DFT results

| formula | case | method | ²⁷Al nuclear quadrupole coupling constant (NQCC) [MHz] | atomic spin population (Voronoi partitioning) [electrons] |
|---|---|---|---|---|
| α-Al$_{2}$O$_{3}$ | (N$_\text{O}$–H$_\text{i}$) defect complex, charge +1, spin 1/2, about C1 symmetry, nucleus: Al with 5 O at 1.83 to 1.94 Å, 1 N at 1.93 Å and 1 H at 2.06 Å, 1.93 Å from the atom with the most spin | DD-PBE0 on HSE06 geometries | -3.86 | 0.000 |